Computed values

formula & symmetry & theory & remark & result \\
\hline
trigonal NaAg2Te2 & P-3m1, trigonal & optB86b-vdW & - & total magnetic moment per atom 0.00 μB/atom \\
monoclinic Ca2P6O17 & P2_1, monoclinic & r2SCAN & - & atomic volume 12.6 Å^3/atom \\
triclinic Li4Fe(As3O9)2·4H2O & P-1, triclinic & Boltzmann equation in r2SCAN+U & without scattering by spins & κ_lat anisotropy (most conductive over least conductive direction) at room temperature calculated with r2SCAN+U 1.3; lowest directional κ_L at room temperature (r²SCAN+U) 1.10 W/m·K; average lattice thermal conductivity at room temperature from the Boltzmann transport equation with r2SCAN+U 1.26 W/m·K \\
monoclinic CuBeGaSe3 & Cm, monoclinic & HSE06 & - & theoretical E_gap 1.85 eV \\